[HSE06 on r2SCAN geometries] amorphous InGaZnO4, Zn atom (bonded to 4 O; 3.81 Å from the defect) at an O vacancy (charge +2; the missing O was bonded to 1 Ga and 2 Zn; nearest metals Zn at 2.0 Å, Zn at 2.0 Å, Ga at 2.6 Å, Ga at 2.9 Å and In at 3.7 Å) (remark: such values missed their lab check; a learned potential made the glass; includes a lasting rearrangement of the glass): nuclear quadrupole coupling constant C_Q of ⁶⁷Zn = -27.0 MHz